At the r2SCAN+rVV10 and r2SCAN level, Sr4Se3S (space group R-3m) shows a band center of the strongest IR absorption of 142 1/cm, an intensity of the strongest IR band of 675 km/mol, an IR intensity summed over all modes of 1880 km/mol and a maximum polar LO phonon wavenumber of 263 1/cm.

According to DFT-r2SCAN, AgGeTaO5 (space group C2/c) has a band center of the strongest IR absorption of 509 1/cm, an intensity of the strongest IR band of 1509 km/mol, an IR intensity summed over all modes of 9823 km/mol and a maximum polar LO phonon wavenumber of 876 1/cm.

At the r2SCAN+rVV10 and r2SCAN level, digallium triselenide (space group I4_1md) shows a band center of the strongest IR absorption of 214 1/cm, an intensity of the strongest IR band of 271 km/mol, an IR intensity summed over all modes of 864 km/mol and a maximum polar LO phonon wavenumber of 315 1/cm.

At the r2SCAN+U and PBEsol+U level, Ni2GaS3 (space group Cc) shows a band center of the strongest IR absorption of 340 1/cm, an intensity of the strongest IR band of 230 km/mol, an IR intensity summed over all modes of 1193 km/mol and a maximum polar LO phonon wavenumber of 385 1/cm.

At the DFT-r2SCAN level, CsCuC2 (space group P42/mmc) shows a band center of the strongest IR absorption of 296 1/cm, an intensity of the strongest IR band of 80.2 km/mol, an IR intensity summed over all modes of 227 km/mol and a maximum polar LO phonon wavenumber of 663 1/cm.

At the r2SCAN+rVV10 and r2SCAN level, zinc indium telluride (space group P-42m) shows a band center of the strongest IR absorption of 153 1/cm, an intensity of the strongest IR band of 328 km/mol, an IR intensity summed over all modes of 957 km/mol and a maximum polar LO phonon wavenumber of 196 1/cm.

At the DFT-r2SCAN level, SrSi7P10 (space group P1) shows a band center of the strongest IR absorption of 506 1/cm, an intensity of the strongest IR band of 1132 km/mol, an IR intensity summed over all modes of 7018 km/mol and a maximum polar LO phonon wavenumber of 537 1/cm.

According to r2SCAN+rVV10 and r2SCAN, calcium antimonide (space group P-3m1) has a band center of the strongest IR absorption of 192 1/cm, an intensity of the strongest IR band of 505 km/mol, an IR intensity summed over all modes of 1384 km/mol and a maximum polar LO phonon wavenumber of 224 1/cm.

According to DFT-r2SCAN, half-Heusler HfRhAs (space group F-43m) has a band center of the strongest IR absorption of 211 1/cm, an intensity of the strongest IR band of 644 km/mol, an IR intensity summed over all modes of 716 km/mol and a maximum polar LO phonon wavenumber of 240 1/cm.

At the DFT-r2SCAN level, calcium peroxide (space group C2/c) shows a band center of the strongest IR absorption of 314 1/cm, an intensity of the strongest IR band of 317 km/mol, an IR intensity summed over all modes of 969 km/mol and a maximum polar LO phonon wavenumber of 504 1/cm.

At the DFT-PBEsol level, GAG garnet shows a band center of the strongest IR absorption of 672 1/cm, an intensity of the strongest IR band of 2765 km/mol, an IR intensity summed over all modes of 15380 km/mol and a maximum polar LO phonon wavenumber of 817 1/cm.

At the r2SCAN and HSE06 level, BaCu(SeO3)2 (space group Pmn2_1) shows a band center of the strongest IR absorption of 707 1/cm, an intensity of the strongest IR band of 628 km/mol, an IR intensity summed over all modes of 4351 km/mol and a maximum polar LO phonon wavenumber of 849 1/cm.